compound & space group & method & remark & energy of formation [eV/atom] \\
\hline
ordered W$_{0.5}$Mo$_{0.5}$O$_3$ & P2$_1$/m & DFT (PBE) & doubtful: it includes the strain energy of another functional's geometry & -2.0 \\
ordered GaTe$_{0.5}$Se$_{0.5}$ & P$\bar{3}$m1 & r2SCAN+D3(BJ) & doubtful: it includes the strain energy of another functional's geometry & -0.5 \\
Zr$_2$HfN$_3$ & I4/mmm & rev-vdW-DF2 & - & -2.0 \\
Mo$_3$Co$_3$W$_2$ & C2 & DFT (PBE) & doubtful: it includes the strain energy of another functional's geometry & 0.2 \\
ordered In$_{0.5}$Al$_{0.5}$Se & Cm & PBE+D3(BJ) & - & -0.5 \\
Ta$_3$Ge$_5$Si & C2 & PET-OMat-S (machine-learned potential) & - & -0.3 \\
ordered Hf$_{0.5}$Zr$_{2.5}$N$_4$ & I$\bar{4}$ & DFT (PBEsol) & - & -1.4 \\
Sn2S3Se & R-3m & DFT-LDA & - & -0.4 \\